At the PBE level, ReO3 in P6322 (+3% biaxial strain in the (0001) plane) shows a lowest optical-branch frequency at the BZ center (negative for an imaginary mode) of 207.6 cm^-1. According to SCAN, ordered FeTa₀.₅Nb₀.₅O₄ in Imm2 (remark: not the ground state; doubtful: it includes the strain energy of another functional's geometry) has a ΔEf of -2.4 eV per atom. According to revPBE, Al₄Sr in I4/mmm ((110) biaxial strain, ε = +1.5%) has a calculated band gap of 0.0 eV. According to PET-OMat-S (machine-learned potential), Co₂LaCeSi₂ in P4mm ((001) biaxial strain, ε = -1%) has a V/N of 19 Å³/atom. According to r2SCAN, HgPb₃S₂Se₂ in Cm has a V/N of 33 Å³/atom. At the WC level, Co2PdPtCu4 in P4mm (at 10 GPa) shows an average DOS within approximately ±0.2 eV of the Fermi level of 0.701 states/eV per atom, a spin polarisation of the electronic states near the Fermi level of -47.39 % and a highest spin moment of any atom of 1.695 Bohr magnetons. According to LDA, SnGe₂S₃ in P3m1 has a calculated min. direct gap of 0.206 eV. Experiment gives unstrained TiO2 (anatase, I41/amd) a hole mass of 0.8 m_e (298 K). According to PBE, titanium(IV) oxide (TiO₂) in P6₂22 ((10-10) biaxial strain, ε = +1%) (remark: doubtful) has a reciprocal of the direction-averaged inverse hole effective mass of 1.721 m0.